## N diffusion along the coincidence interface of Rh(111) with Si-terminated 3C-SiC(111), matched at 4:3 surface cells, rotated by 30°, SiC strained by 0.7% and 0.7%
DFT (r2SCAN) results
remark: this method missed its lab check; an idealized interface
segregation energy referenced to the solute's lowest-energy site in bulk Rh (negative values favor segregation): -1.06 eV

## AlN in the flat-layer P6_3/mmc-type hexagonal structure (planarity imposed), with Zn on 8.33% and Ge on 8.33% of cation sites, fully relaxed Al40Zn4Ge4N48 supercell, one special quasi-random structure
HSE06 on r2SCAN+rVV10 geometries results
remark: not checked against measurements
energy relative to the wurtzite phase: 267.2 meV per formula unit

## Sn atom dissolved interstitially in amorphous In2O3, charge state +4, E_F at midgap, averaged over the lowest-energy site of each cell
HSE06 on r2SCAN geometries results
remark: not checked against measurements; a learned potential made the glass
E_sol vs. isolated Sn atom: -8.17 eV

## isolated Rh adatom on W(100)
r2SCAN+rVV10 results
remark: this method missed its lab check on metal adatoms; the program warned about an electronic state; the slab's magnetism may be an artefact
adsorption energy referenced to the isolated gas-phase atom (negative if bound): -6.530 eV

## one Ni adatom on the Rh(111) surface biaxially compressed by 1.5%
DFT-PBEsol results
remark: not checked against measurements; functionals disagree on its spin
lowest hopping diffusion barrier: 0.152 eV

## a-InZnO (In:Zn = 1:1), O atom (neighbours In at 2.15 Å (which has 6 O), In at 2.15 Å (5 O), Zn at 2.19 Å (4 O), In at 2.20 Å (5 O)), quenched structure 6, no defects, broadening of 1 eV, energy axis shifted so the ZnO peak matches experiment
r2SCAN with half a core hole results
remark: such values missed their lab check; a learned potential made the glass
photon energy at which the O K-edge absorption cross section first reaches 0.25 Mb: 530.78 eV
center of mass of the O K-edge XAS spectrum between 528 and 548 eV: 538.24 eV
1st peak energy in O K-XANES (of 4 peaks): 532.5 eV
O K-edge absorption peak energy (2nd of 4 peaks): 533.9 eV
photon energy at the 3rd of 4 O K-edge absorption maxima: 538.3 eV
X-ray absorption peak energy E_p (O K edge, 4th of 4 peaks): 547.1 eV

## Al-Sb bond breaking by OH⁻(aq) in AlSb modeled as an AlCl2(H2O)-SbH2 cluster, extra explicit H2O: 3, etchant: 1 mol/L, reaction type: hydrolysis
LC-ωPBE-D3(BJ)/SMD//B3LYP-D4 results
remark: this method missed its lab check; includes the metal's uptake of water; the metal may hold too few waters
Gibbs free energy of association of the separated reactants into the reactant complex at 25 °C: -78.3 kJ mol⁻¹
relative Gibbs free energy of TS1 vs. separated reactants (Al–Sb cleavage, 25 °C): -47.7 kJ mol⁻¹
free energy of the intermediate referenced to the isolated reactants, bond broken with no new group other than water on the metal, T = 25 °C: -67.8 kJ mol⁻¹
Gibbs free energy of the second transition state (H transfer) relative to the separated reactants at 25 °C: -62.5 kJ mol⁻¹
relative Gibbs energy of the post-reaction complex (25 °C, separated reactants as zero): -142.4 kJ mol⁻¹

## low-density a-InGaZnO4 (ρ = 4.75 g/cm³), In atom (neighbours O at 2.09, 2.17, 2.19, 2.34, 2.36 and 2.40 Å; nearest metal Ga at 3.00 Å; 5.04 Å from the defect) at an O vacancy holding one H (charge 0; as H on metal; the missing O was bonded to 2 In and 1 Zn; nearest metals In at 2.1 Å, Zn at 2.2 Å, In at 2.4 Å, Ga at 3.1 Å and Ga at 3.8 Å)
DFT (r2SCAN) results
remark: not checked against measurements; a learned potential made the glass; it may ionize in a larger cell; this method's Ga and In couplings were 30 to 70% too small in two measured radicals; the isotropic part lacks core polarization; this form is never the stable one in HSE06
Fermi contact term for ¹¹⁵In: 389 MHz
principal value of A(¹¹⁵In) with the smallest magnitude: 382 MHz
principal value of A(¹¹⁵In) with the second-largest magnitude: 383 MHz
principal hyperfine parameter A_ii of ¹¹⁵In (largest in magnitude): 402 MHz

## HfO2 on Si(001), O atom (bonded to 4 Hf at 2.04 to 2.41 Å; 2.6 Å from the defect's centre; 3.4 Å into the amorphous HfO2 from the interface) at an O vacancy (charge 0; 2.7 Å into the amorphous HfO2 from the interface) in a stack
r2SCAN ΔSCF on HSE06 geometries results
remark: atoms' shifts narrowly missed their lab check; one small model of the interface
oxygen 1s binding energy minus its average over the interior of the amorphous HfO2 lacking the defect: -0.29 eV

## ordered Ga0.75Al0.25P (space group P-43m), Zr_Ga, chemically ordered alloy
DD-RSH-CAM results
remark: less sure for a partly filled d or f shell; this method missed its lab check
(+/0) charge transition level above the VBM: 1.51 eV
(+/0) charge transition level below the CBM: 0.87 eV

## NH3 on Mo(321) with 7.2 preadsorbed Cl atoms per nm², simulation cell of 1.11 nm² in the surface plane
rev-vdW-DF2 results
nearest-neighbour N_ads–Mo_surf distance: 2.29 Å
d(N–H) in the adsorbate: 1.03 Å

## isolated Sb adatom on single-layer WS2
HSE06+D3(BJ)//r2SCAN+rVV10 results
remark: not checked against measurements
adsorption energy referenced to the isolated gas-phase atom (negative if bound): -0.455 eV

## amorphous 2:1:3 indium-gallium-zinc oxide, Zn atom (bonded to 4 O at 1.90 to 2.02 Å) (the lower in coupling of 2 such), sample 3, generated by quenching, no defect introduced
LAK on r2SCAN geometries results
remark: such values missed their lab check; a learned potential made the glass
electric quadrupole interaction constant C_Q(⁶⁷Zn): -19.7 MHz

## slab of Pca2_1 Hf0.5Zr0.5O2(111) in contact on both sides with the (111) surface of short-circuited rhodium electrodes, 6 cation planes thick, ordered alloy, fcc Rh strained to fit the film, abrupt single-domain model, polarization counted from cubic fluorite, with 1/2 F added for each outermost cation at its top interface, at the bottom electrode
RPBE on r2SCAN+rVV10 geometries results
remark: the same calculation in r2SCAN+rVV10 missed its lab check; rough, as the potential in the film isn't linear; includes any change in the interface's bonding
switching-induced shift of the electron injection barrier (P away from minus toward the electrode): 0.04 eV

## α-Al2O3 with a hydroxylated (0001) facet carrying terminal OH at 5.1 nm⁻² and bridged OH at 5.1 nm⁻², surface O atom (bonded to 3 Al; accepting an H bond from O; 2.4 Å below the adsorbate-free surface's top heavy atom) beside intact adsorbed acetylacetone (enol), surface coverage 0.73 nm⁻²
PBEsol ΔSCF on r2SCAN+rVV10 geometries results
remark: a bond of the surface opens
O 1s core-level binding energy (CLBE, from the surface's pre-adsorption vacuum level, aligned to one measured peak): 536.37 eV
O 1s chemical shift referenced to the substrate's own O 1s line: -0.14 eV

## bare Au(111), surface Au atom (bonded to 9 Au, and to Cl of the adsorbate; level with the adsorbate-free surface's top heavy atom; one of 5 alike) beside the adsorbed product of the step MoCl5 → MoCl4* + Cl*, coverage 0.86 per nm²
PBEsol ΔSCF on r2SCAN+rVV10 geometries results
remark: its lab check passed, but had no case like this; the real surface's full reconstruction is left out; the product may have lower forms
Au 4f7/2 core-level binding energy (CLBE, Fermi-level reference, aligned to one measured peak): 83.60 eV
Au 4f7/2 chemical shift referenced to the substrate's own Au 4f7/2 line: -0.34 eV

## magnesium monoxide (space group Fm-3m), Sc_Mg-H_i, charge +1, spin 1/2, about C3v symmetry, nucleus: Mg with 6 O at 2.06 to 2.14 Å, 3.62 Å from the atom with the most spin, mean of 6 alike
PBEsol on HSE06 geometries results
remark: this charge is never the stable one
²⁵Mg quadrupolar coupling constant C_Q: -1.72 MHz
Voronoi spin population of the atom: 0.003 electrons

## (OH + H)/Ge(100)-(2×1) (one pair per dimer, all OH on one side of the row), C atom (in C5H2F6O2; bonded to 3 F and C; one of 2 alike) of reacted hexafluoroacetylacetone (enol) (turned into C5H3F6O3 (with OH from the slab, on Ge)), surface coverage 0.78 nm⁻²
HSE06 ΔSCF on r2SCAN+rVV10 geometries results
remark: not checked against measurements; other products may be lower
core-level C 1s binding-energy shift relative to C bonded to 3 F and C in gaseous Hhfac, a mean over 2 such atoms: -2.25 eV

## one Sc atom on free-standing monolayer h-BN with a Stone-Wales defect, at the transition state for passing through
r2SCAN+rVV10 results
remark: the highest hop lies on one face, not in the crossing
height relative to the layer mid-plane (negative below): -1.85 Å
net Bader charge of Sc: 1.10 e
Hirshfeld magnetic moment of Sc: 0.96 Bohr magnetons
M_tot: 1 Bohr magnetons
shortest Sc-N distance: 2.06 Å
shortest Sc-B distance: 2.29 Å

## Mg-doped GaAlAs2 (P-4m2, 3.12% of Al sites substituted, 3.4×10²⁰ cm⁻³), ordered alloy supercell, periodic charge-neutral doping, pristine r2SCAN lattice constants, SOC not included
LAK on r2SCAN geometries results
remark: the same calculation in HSE06 missed its lab check
blue shift of the absorption edge: 0.108 eV
free-hole optical mass m_opt: 0.516 m_e
bare free-carrier plasmon energy: 0.956 eV

## atom of aluminum in place of silicon at the coincidence boundary between Si-terminated (111) CoSi2 and N-terminated (0001) TaN of the WC structure type, one solute per 0.86 nm² of interface, lattice-matched at 7:12 surface cells with a 10.9° twist, mismatch strain of -2.2% and -2.2% taken up by TaN
DFT-PBEsol results
remark: the same calculation in r2SCAN missed its lab check; an idealized interface, with no sites tried inside the TaN; a lower structure may exist; the clean interface may be only metastable; the conductor would break within itself first; the fracture surfaces are metastable
Rice-Wang change in cleavage work per impurity atom (negative when embrittling), impurity left on the CoSi2 side of the cleaved interface: 0.77 eV

## fcc Cu Σ5(310)[001] symmetric tilt grain boundary with substitutional Sc, boundary area 0.20 nm² per scandium atom, laterally clamped tension normal to the boundary at 0 K, bicrystal with 40 sites, least width 3.6 Å, boundary spacing 12 Å, clean bicrystal length as gauge length, tension counted positive
DFT-PBEsol results
normal stress σ_n (ε = 18%): 18.4 GPa
normal stress σ_n (ε = 21%): 19.2 GPa
normal stress σ_n (ε = 22.5%): 19.4 GPa
normal stress σ_n (ε = 23.25%): 19.3 GPa

## monoclinic zirconium(IV) oxide (space group P21/c), Cl_O-La_Zr, charge -1, spin 1/2, on the O site with 3 Zr at a mean 2.09 Å, about C1 symmetry, nucleus: O with 4 Zr at 2.13 to 2.23 Å, 2.13 Å from the atom with the most spin
r2SCAN on HSE06 geometries results
remark: in a test radical the isotropic part was over 25% off the all-electron value
isotropic hyperfine interaction with the oxygen-17 nucleus: -2.52 MHz
anisotropic ¹⁷O hyperfine coupling constant b (A∥ = a + 2b): -3.01 MHz

## Si on Ga's site with added H near the interface of pseudomorphic Al0.25Ga0.75N on GaN(0001), 4.2 Å into the Al0.25Ga0.75N from interface 1, the Ga face, (0001), of GaN against Al0.25Ga0.75N
hybrid DFT (HSE06) results
remark: one site in one model; not checked against measurements
binding energy with respect to free atomic hydrogen for a Fermi level at the GaN conduction-band edge (positive means favourable): 1.15 eV